DFT results

Task: estimate the r2SCAN+rVV10 result for orthorhombic GaRhSe<sub>3</sub> (Pnma, No. 62).
Answer: vibrational free energy F<sub>vib</sub> at T = 50 K 32 meV atom⁻¹, vibrational free energy F<sub>vib</sub> at T = 100 K 28 meV atom⁻¹, vibrational free energy F<sub>vib</sub> at T = 200 K 10 meV atom⁻¹, vibrational free energy F<sub>vib</sub> at T = 298 K -19 meV atom⁻¹, vibrational free energy F<sub>vib</sub> at T = 600 K -151 meV atom⁻¹ and vibrational free energy F<sub>vib</sub> at T = 1000 K -385 meV atom⁻¹

Q: What does r2SCAN+U give for BeCr2O4 (Pnma)?
A: The vibrational free energy F<sub>vib</sub> at T = 50 K is 90 meV atom⁻¹, the vibrational free energy F<sub>vib</sub> at T = 100 K is 90 meV atom⁻¹, the vibrational free energy F<sub>vib</sub> at T = 200 K is 86 meV atom⁻¹, the vibrational free energy F<sub>vib</sub> at T = 298 K is 77 meV atom⁻¹, the vibrational free energy F<sub>vib</sub> at T = 600 K is 19 meV atom⁻¹ and the vibrational free energy F<sub>vib</sub> at T = 1000 K is -111 meV atom⁻¹.

Q: What does r2SCAN meta-GGA give for Ba4Cu3SnO9 (Pm-3n)?
A: The vibrational free energy F<sub>vib</sub> at T = 50 K is 48 meV atom⁻¹, the vibrational free energy F<sub>vib</sub> at T = 100 K is 46 meV atom⁻¹, the vibrational free energy F<sub>vib</sub> at T = 200 K is 33 meV atom⁻¹, the vibrational free energy F<sub>vib</sub> at T = 298 K is 11 meV atom⁻¹, the vibrational free energy F<sub>vib</sub> at T = 600 K is -97 meV atom⁻¹ and the vibrational free energy F<sub>vib</sub> at T = 1000 K is -297 meV atom⁻¹.

Task: estimate the r2SCAN meta-GGA result for tetragonal CaMg<sub>6</sub>ZnO<sub>8</sub> (P4/mmm, No. 123).
Answer: vibrational free energy F<sub>vib</sub> at T = 50 K 66 meV atom⁻¹, vibrational free energy F<sub>vib</sub> at T = 100 K 66 meV atom⁻¹, vibrational free energy F<sub>vib</sub> at T = 200 K 59 meV atom⁻¹, vibrational free energy F<sub>vib</sub> at T = 298 K 46 meV atom⁻¹, vibrational free energy F<sub>vib</sub> at T = 600 K -32 meV atom⁻¹ and vibrational free energy F<sub>vib</sub> at T = 1000 K -190 meV atom⁻¹

Task: estimate the r2SCAN meta-GGA result for B2 YZn (Pm-3m).
Answer: vibrational free energy F<sub>vib</sub> at T = 50 K 20 meV atom⁻¹, vibrational free energy F<sub>vib</sub> at T = 100 K 14 meV atom⁻¹, vibrational free energy F<sub>vib</sub> at T = 200 K -12 meV atom⁻¹, vibrational free energy F<sub>vib</sub> at T = 298 K -50 meV atom⁻¹, vibrational free energy F<sub>vib</sub> at T = 600 K -211 meV atom⁻¹ and vibrational free energy F<sub>vib</sub> at T = 1000 K -483 meV atom⁻¹

Q: What does r2SCAN+U give for monoclinic Mg(VO)<sub>2</sub>(PO<sub>4</sub>)<sub>2</sub> (P2<sub>1</sub>/c, No. 14)?
A: The vibrational free energy F<sub>vib</sub> at T = 50 K is 92 meV atom⁻¹, the vibrational free energy F<sub>vib</sub> at T = 100 K is 91 meV atom⁻¹, the vibrational free energy F<sub>vib</sub> at T = 200 K is 85 meV atom⁻¹, the vibrational free energy F<sub>vib</sub> at T = 298 K is 73 meV atom⁻¹, the vibrational free energy F<sub>vib</sub> at T = 600 K is 5 meV atom⁻¹ and the vibrational free energy F<sub>vib</sub> at T = 1000 K is -136 meV atom⁻¹.

Q: What does r2SCAN meta-GGA give for sulvanite Cu<sub>3</sub>NbSe<sub>4</sub>?
A: The vibrational free energy F<sub>vib</sub> at T = 50 K is 29 meV atom⁻¹, the vibrational free energy F<sub>vib</sub> at T = 100 K is 24 meV atom⁻¹, the vibrational free energy F<sub>vib</sub> at T = 200 K is 3 meV atom⁻¹, the vibrational free energy F<sub>vib</sub> at T = 298 K is -29 meV atom⁻¹, the vibrational free energy F<sub>vib</sub> at T = 600 K is -170 meV atom⁻¹ and the vibrational free energy F<sub>vib</sub> at T = 1000 K is -416 meV atom⁻¹.

Q: What does r2SCAN meta-GGA give for cubic PdBe<sub>5</sub> (F-43m, No. 216)?
A: The vibrational free energy F<sub>vib</sub> at T = 50 K is 83 meV atom⁻¹, the vibrational free energy F<sub>vib</sub> at T = 100 K is 82 meV atom⁻¹, the vibrational free energy F<sub>vib</sub> at T = 200 K is 78 meV atom⁻¹, the vibrational free energy F<sub>vib</sub> at T = 298 K is 67 meV atom⁻¹, the vibrational free energy F<sub>vib</sub> at T = 600 K is 1 meV atom⁻¹ and the vibrational free energy F<sub>vib</sub> at T = 1000 K is -140 meV atom⁻¹.